Mg₂ScBiO₆ (R3, rhombohedral), Sn dopant on a Bi site, 1 out of 4 by r²SCAN+D3(BJ) → M_tot per cell 1 Bohr magnetons, largest on-site spin moment 0.150 Bohr magnetons
barium nickelate (P6₃mc, hexagonal), Co dopant on a Ni site, 1 out of 6 by PBEsol+SOC → M_tot per cell 0.994 Bohr magnetons, largest on-site spin moment 0.604 Bohr magnetons, maximum magnitude of the site-projected orbital moment 0.401 Bohr magnetons
Mg₃Cd₃S₄Te₂ (P3m1, trigonal), Sb dopant on a Te site (next to 3 Cd and 1 Mg), 1 out of 8 by B3LYP (remark: doubtful) → M_tot per cell 0.000 Bohr magnetons, largest on-site spin moment 0.000 Bohr magnetons
BaH₂SiP₄O₁₄ (P1̄, triclinic), N dopant on an O site (site 5 of 7), 7.14% N-doped by DFT (r2SCAN) → M_tot per cell 1 Bohr magnetons